Simulation summary

PdGa(110)/trigonal GeO2(10-11); r2SCAN+rVV10 with HSE06 band edges (remark: this method failed a lab check: a barrier's change between two metals on one substrate); electron barrier: 0.84 eV; hole barrier: 4.60 eV
Na on 4H-SiC(000-1); r2SCAN with HSE06 band edges (remark: this method failed its lab check); electron barrier: 2.81 eV; hole barrier: 0.33 eV